1. CF2 on the α-cristobalite SiO2(101) facet with 4.9 Cl atoms per nm², non-dissociative adsorption, θ = 0.61 nm⁻²: HSE06-D3//r²SCAN+rVV10 (remark: not checked against measurements; at best metastable, as a reacted form is lower in r2SCAN+rVV10) adsorption energy, negative when adsorption is favourable -0.18 eV